Computed values

crystal & space group & case & theory & remark & result \\
\hline
amorphous phase of In-Ga-Zn-O with 2:1:1 cation stoichiometry & - & O atom (neighbours Ga at 1.82 Å (which has 4 O), In at 2.19 Å (6 O), In at 2.34 Å (6 O), In at 2.35 Å (5 O)), quenched structure 4, no defects & r²SCAN ΔSCF & not checked against measurements; a learned potential made the glass & ΔBE(O 1s) relative to the O mean in the defect-free film -0.18 eV \\
Si(001)/SiO$_{2}$/HfO$_{2}$ stack & - & O atom (bonded to 2 Si at 1.59 to 1.67 Å with an angle of 139°; 3.5 Å from the defect's centre; 0.8 Å into the amorphous SiO2 from the Si/SiO2 interface at the channel's lower face) at a Si dangling bond (backed by three Si) (charge -1; 0.4 Å into the Si from the Si/SiO2 interface at the channel's lower face) in a stack & r²SCAN ΔSCF on HSE06 geometries & atoms' shifts narrowly missed their lab check; one small model of the interface & O 1s BE shift vs. the mean BE inside defect-free a-SiO$_{2}$ on the channel's top surface -1.23 eV \\
a-InGaZnO$_{4}$ obtained at a quenching rate of 270 K ps⁻¹ & - & O atom (neighbours Ga at 1.82 Å (which has 4 O), Ga at 1.86 Å (4 O), Zn at 1.98 Å (5 O); 3.28 Å from the defect) at an O vacancy (charge 0; the missing O was bonded to 2 In and 2 Zn; nearest metals In at 1.4 Å, Zn at 2.0 Å, Zn at 2.0 Å, Zn at 3.3 Å and Ga at 3.3 Å) & r²SCAN ΔSCF & not checked against measurements; a learned potential made the glass; the structure isn't a minimum in HSE06; includes a lasting rearrangement of the glass & ΔBE(O 1s) relative to the O mean in the defect-free film 0.05 eV \\
amorphous Al$_{2}$O$_{3}$ with 7.2 OH groups/nm² & - & O atom (bonded to C, and to Al of the surface) of intact adsorbed MeCHO, surface coverage 0.90 nm⁻² & HSE06 ΔSCF on r²SCAN+rVV10 geometries & not checked against measurements; one small patch, and a learned potential made the glass; the surface is metastable, as it has a lower form; at best metastable, as a reacted form is lower; less sure, as electrons probably drifted into a level that the hole pulls down & core-level O 1s binding-energy shift (relative to O bonded to C in gaseous MeCHO) 0.49 eV \\
non-crystalline Al$_{2}$O$_{3}$ layer over a non-crystalline InGaZnO$_{4}$ underlayer & - & O atom (bonded to 3 Al at 1.73 to 1.93 Å; 2.2 Å from the defect's centre; 2.3 Å into the amorphous Al2O3 from the interface) at an O vacancy (charge +2; 0.4 Å into the amorphous Al2O3 from the interface) in a stack & r²SCAN ΔSCF on HSE06 geometries & atoms' shifts narrowly missed their lab check; one small model of the interface; includes a wider rearrangement of the stack; atoms move off their sites; the band offset between the layers probably has the wrong sign & ΔBE(O 1s) vs. the interior mean of defect-free amorphous InGaZnO$_{4}$ 1.19 eV \\
quartz (silicon dioxide) & P3$_{2}$21 & Cu$_{i}$ defect, charge +1, atom: O with 2 Si at 1.66 to 1.67 Å and 1 Cu at 1.91 Å, 1.9 Å from the defect & PBEsol ΔSCF on r²SCAN geometries & such values missed their lab check & O 1s XPS chemical shift relative to the defect-free host 1.85 eV \\
film of SiO$_{2}$ on (001) Si$_{0.75}$Ge$_{0.25}$ fully strained to Si & - & O atom (bonded to 2 Si at 1.64 to 1.65 Å with an angle of 152°; 1.5 Å from the defect's centre; 1.0 Å into the amorphous SiO2 from the interface) at a Ge vacancy (charge 0; 0.5 Å into the Si0.75Ge0.25 from the interface) in a stack & HSE06 ΔSCF & atoms' shifts narrowly missed their lab check; one small model of the interface; the alloy is an ordered stand-in; atoms move off their sites & ΔBE(O 1s) vs. the interior mean of defect-free amorphous SiO$_{2}$ -0.56 eV \\
In$_{2}$O$_{3}$ with an amorphous structure & - & O atom (neighbours In at 2.07 Å (which has 4 O), In at 2.13 Å (4 O), In at 2.26 Å (5 O), In at 2.29 Å (5 O); 3.95 Å from the defect) at an O vacancy (charge +2; the missing O was bonded to 4 In; nearest metals In at 2.2 Å, In at 2.3 Å, In at 2.3 Å, In at 2.7 Å and In at 3.6 Å) & LAK ΔSCF on r²SCAN geometries & not checked against measurements; a learned potential made the glass; includes a lasting rearrangement of the glass; without the cell's charged background, about 0.2 eV higher per unit of positive charge & ΔBE(O 1s) relative to the O mean in the defect-free film 1.08 eV \\